According to DFT (PBEsol), orthorhombic ordered Hf$_{0.5}$Ti$_{0.5}$O$_{2}$ in Pmc2$_{1}$ ((100) plane strained biaxially by +1.5%) has a hole mass (harmonic mean over directions) of 3.191 m_e, an energy relative to the unstrained cell of 3.968 meV/atom and a mean in-plane stress, positive in tension of 2.485 GPa. According to DFT (PBEsol), SiCO4 in P21 (-1.2% biaxial strain in the (001) plane) has a lattice constant a of 4.424 Å, a lattice constant b of 4.218 Å, a lattice constant c of 6.250 Å, a density of 2.964 g/cm³, a mean distance to the nearest neighbour of 1.458 Å and a shortest distance from O to its first shell of neighbours of 1.369 Å. When ZrN (NaCl type, Fm-3m) is measured, the density is 7.349 g/cm³ (X-ray density). At the DFT (PBEsol) level, hexagonal ZrN (zirconium(III) nitride) in P6$_{3}$/mmc shows a density of 7.128 g/cm³, a mean distance to the nearest neighbour of 2.310 Å, a lattice constant a of 3.166 Å, a lattice constant c of 5.647 Å and a mean distance from the Zr site to its 6 nearest neighbours of 2.310 Å. According to DFT (PBE), trigonal Co$_{4}$Cu$_{3}$Al$_{7}$ in P3m1 (-1.6% [11$\bar{2}$0] uniaxial strain) has a density of states within about 0.4 eV of the Fermi level of 0.632 states/eV per atom, a spin polarisation near the Fermi level of -30.99 %, a largest spin moment on one atom of 1.196 μB, an energy relative to the unstrained cell of 1.483 meV/atom and a uniaxial stress, positive in tension of -2.304 GPa. At the mBJ level, Pb2P2S7 in C2 (+1% uniaxial strain along [001]) (remark: doubtful) shows a mean electron mass of 1.65 electron masses. According to DFT (r2SCAN), BaCdAsF in P4/nmm has a volume of 23.5 Å³ per atom. According to WC, hexagonal In$_{2}$GaAlO$_{6}$ in P$\bar{6}$m2 (external pressure of 6 GPa) has a volume of 11.1 Å³ per atom. At the DFT (PBEsol) level, Heusler LiAg$_{2}$In in Fm$\bar{3}$m shows an energy of formation of -0.24 eV per atom. At the LDA (VWN) level, orthorhombic V$_{4}$CN$_{3}$ in Cmmm (at the lattice parameters of Nb$_{4}$CN$_{3}$) shows a density of states within about 0.2 eV of the Fermi level of 0.982 states/eV per atom and a largest spin moment on one atom of 0.000 μB. At the MACE-MPA-0 (machine-learned potential) level, orthorhombic Y$_{2}$TaNbO$_{8}$ in Immm shows a lowest optical phonon at the zone centre (negative if imaginary) of -171.6 cm⁻¹. At the DFT (PBEsol) level, tetragonal LiCuF$_{2}$ in P4/mmm (remark: doubtful: it relaxed to a cell whose proportions differ from the given one's by over 8%) shows a lowest optical phonon at the zone centre (negative if imaginary) of -80.40 cm⁻¹. At the DFT (r2SCAN) level, orthorhombic WTiO$_{4}$ in Cmmm ((010) plane strained biaxially by +2%) shows a volume of 11.1 Å³ per atom. At the MACE-MPA-0+D3(BJ) (machine-learned potential) level, hexagonal AlBN$_{2}$ in P$\bar{6}$m2 shows a volume of 11.3 Å³ per atom. According to MACE-MPA-0 (machine-learned potential), trigonal Ga$_{5}$AlAs$_{5}$P in P3m1 has an energy of formation of -0.38 eV per atom. At the DFT (PBE) level, BiAl₃O₆ in Cm, monoclinic shows a hole mass (harmonic mean over directions) of 2.262 m_e. In experiments on Fe (Im-3m), the shear modulus is 81 GPa (industrial pure iron), the Young's modulus is 207 GPa (ingot iron) and the C11 is 242 GPa (bcc α). At the DFT (PBEsol) level, bcc Fe in Im-3m shows a density of states within about 0.2 eV of the Fermi level of 0.946 states/eV per atom, a mean Fermi velocity of 4.142 10⁵ m/s, a spin polarisation near the Fermi level of 45.07 %, a shear modulus (Hill average) of 102.3 GPa, a Young's modulus (Hill average) of 266.2 GPa and an elastic constant C11 of 324.1 GPa.